Simulation summary

Crystal & Symmetry & System & Functional & Average nearest-neighbor distance ⟨dNN⟩ [Å] & Film thickness (nucleus to nucleus) [Å] & Smallest interatomic separation [Å] \\
\hline
(11-20)-oriented MgCdSeTe surface & R3m & thickness t = 6.6 Å & DFT-HSE06 & 2.617 & 5.036 & 2.518 \\
(010)-oriented Al3As2Sb surface & Pmn21 & thickness t = 12.4 Å & DFT-HSE06 & 2.482 & 10.83 & 2.426 \\